r2SCAN with semicore states gives an O atom (bonded to 2 Ga and 1 Zn at 1.83 to 1.97 Å) in amorphous InGaZnO4 of low density (5.24 g/cm³) (defect-free, quenched sample 5) (remark: such values missed their lab check; a learned potential made the glass) a ¹⁷O quadrupole coupling constant (C_Q) of 4.74 MHz.